Simulation summary

Q: What does r2SCANh give for GeP2Pt (Pbcn, orthorhombic)?
A: The formation energy is -0.50 eV per atom.

Task: estimate the DFT-r2SCAN result for Li4RuGa2 (R-3m).
Answer: formation energy -0.24 eV per atom

Q: What does DFT-HSE06 give for Si7Se12S2 (I-42d)?
A: The formation energy is -0.54 eV per atom.

Task: estimate the DFT-r2SCAN result for Cd (Fm-3m, cubic) (spin-unpolarized).
Answer: formation energy 0.03 eV per atom
As measured, Cd (α) has a formation enthalpy of -0.14 kcal/mol.

Task: estimate the DFT-r2SCAN result for BeMgTe4Zn2 (I-4, tetragonal).
Answer: formation energy -0.64 eV per atom

Task: estimate the DFT-r2SCAN result for AgHgSbSnSr4 (P4/mmm, tetragonal).
Answer: formation energy -0.77 eV per atom

Q: What does DFT-PBEsol give for Al6Mg5O14 (Pmma, orthorhombic)?
A: The formation energy is -2.94 eV per atom.

Task: estimate the rev-vdW-DF2 result for CuTe5 (Cmcm, orthorhombic).
Answer: formation energy 0.04 eV per atom